Simulation summary

According to r²SCAN, SrNiIr2Ga4 (space group R-3m) has a spectral width of the hyperbolic regime of 0.00 eV and an interband ε_2 averaged over 800–2500 nm of 27.
At the r²SCAN level, hexagonal Ta2Ni3Ge (space group P63/mmc) shows a spectral width of the hyperbolic regime of 0.00 eV and an interband ε_2 averaged over 800–2500 nm of 45.
According to r²SCAN, Y2Ni3 (space group Immm) has a spectral width of the hyperbolic regime of 0.00 eV and an interband ε_2 averaged over 800–2500 nm of 36.
According to r²SCAN, Cu2NiSi (space group P4/mmm) has a spectral width of the hyperbolic regime of 0.00 eV and an interband ε_2 averaged over 800–2500 nm of 12.
At the r²SCAN level, Ca2InSi (space group Amm2) shows a spectral width of the hyperbolic regime of 0.51 eV and an interband ε_2 averaged over 800–2500 nm of 7.0.
At the r²SCAN level, Sr2CaPd7B2 (space group R-3m) shows a spectral width of the hyperbolic regime of 0.00 eV and an interband ε_2 averaged over 800–2500 nm of 37.
At the r²SCAN level, tetragonal Y2RuPt (space group P4/mmm) shows a spectral width of the hyperbolic regime of 0.00 eV and an interband ε_2 averaged over 800–2500 nm of 35.
At the r²SCAN level, Ta2Ni (space group Fmmm) shows a spectral width of the hyperbolic regime of 0.00 eV and an interband ε_2 averaged over 800–2500 nm of 48.
According to r²SCAN, tetragonal Ca2NiRhSi2 (space group P-4m2) has a spectral width of the hyperbolic regime of 0.00 eV and an interband ε_2 averaged over 800–2500 nm of 24.
At the r²SCAN level, tetragonal SrIr4In8 (space group I4/mmm) shows a spectral width of the hyperbolic regime of 0.01 eV and an interband ε_2 averaged over 800–2500 nm of 39.
At the r²SCAN level, Sc2CuZn (space group P4/mmm) shows a spectral width of the hyperbolic regime of 0.00 eV and an interband ε_2 averaged over 800–2500 nm of 14.
According to r²SCAN, tetragonal Rh8In (space group I4/mmm) has a spectral width of the hyperbolic regime of 0.00 eV and an interband ε_2 averaged over 800–2500 nm of 95.
At the r2SCAN+rVV10 level, monoclinic AuAsTe (space group Cm) shows a spectral width of the hyperbolic regime of 0.00 eV and an interband ε_2 averaged over 800–2500 nm of 41.
According to r²SCAN, rhombohedral YHfPd2 (space group R-3m) has a spectral width of the hyperbolic regime of 0.00 eV and an interband ε_2 averaged over 800–2500 nm of 33.
At the r²SCAN level, tetragonal MoNi4Pt3 (space group I4/mmm) shows a spectral width of the hyperbolic regime of 0.00 eV and an interband ε_2 averaged over 800–2500 nm of 82.
According to r²SCAN, orthorhombic Rh2Zn5Ga (space group Pbam) has a spectral width of the hyperbolic regime of 0.00 eV and an interband ε_2 averaged over 800–2500 nm of 37.